Simulation summary

According to PET-OMat-S+D3(BJ) (machine-learned potential), neutral P on the Ga site (site 2 of 4) in Ga₄Al₂N₃P₃ (space group P3m1) (vs. pure elements, 36 atoms/cell) has a ΔE_f of 0.80 eV.
According to PBE, neutral Ga on the Al site (next to 10 Al and 2 Ga) in GaAl₆ (space group C2/m) (cell size N_atoms = 35) has a D(E) averaged from about 0.4 eV below to about 0.4 eV above E_F of 0.388 states/eV per atom.
According to HSE06, a (11-20)-oriented Al₂CS surface (space group R3m) (5.2 Å thick layer) has a VBM depth below vacuum of 4.85 eV.
According to PET-OMAD-S+D3(BJ) (machine-learned potential), a (10-10)-oriented wurtzite zinc oxide surface (space group P6₃mc) (8.4 Å thick layer) has a surface energy of 1.30 J/m2.